First-principles data

With r2SCAN+rVV10//rev-vdW-DF2, we obtain for cementite-type tricobalt carbide (remark: only collinear orders in a small cell were searched) a net magnetic moment per formula unit of 3.91 μB and a largest atomic moment of 1.34 μB. Calculations on WCl3 (space group R-3) with RPBE//rev-vdW-DF2 (remark: has imaginary modes; open d shells are described poorly without a U; only collinear orders in a small cell were searched) yield a net magnetic moment per formula unit of 0.00 μB and a largest atomic moment of 0.39 μB.